When V2MoGe6 (space group #21) is calculated with DFT-HSE06, the density of states N(E) averaged over approximately E_F ± 0.2 eV is 0.281 states/eV per atom.
We ran v2-sregTM on the (100) face of Pt2AuAg8 (space group #12) (21.0 Å thick film) and found that its density of states N(E) averaged over approximately E_F ± 0.2 eV is 0.341 states/eV per atom.